DFT results

formula & system & functional & remark & result \\
\hline
hydrogenated amorphous silicon carbide (SiC:H) with 42% H (modelled as Si40C44H60) & reaction Si-Si + H2O → Si-OH + H-Si of one molecule with one Si-Si bond, at one 2.41 Å bond picked as typical, with the attacked Si bonded to 3 C and 1 Si, and the leaving Si to 3 C and 1 Si at angles of 100°, 104° and 118° to the bond, with the molecule beside it, before it reacts & r2SCAN+rVV10 & the glass is a bond-switching model & internuclear distance r(Si–Si), attacked atom to leaving atom 2.42 Å; Si–O distance (attacked atom to the molecule's O) 4.57 Å; distance between the O of the molecule and the transferred H 0.97 Å; internuclear distance r from the migrating H to the leaving-group Si 6.25 Å \\
hydrogenated amorphous silicon, with 10% H (modelled as H12Si108) & reaction Si-Si + HF → Si-F + H-Si of one molecule with one Si-Si bond, at one 2.43 Å bond picked for a low product, with the attacked Si bonded to 4 Si, and the leaving Si to 4 Si at angles of 62°, 91° and 119° to the bond, in the product & r2SCAN+rVV10 & a learned potential made the glass & internuclear distance r(Si–Si), attacked atom to leaving atom 3.41 Å; Si–F distance (attacked atom to the molecule's F) 1.64 Å; distance between the F of the molecule and the transferred H 5.08 Å; internuclear distance r from the migrating H to the leaving-group Si 1.50 Å \\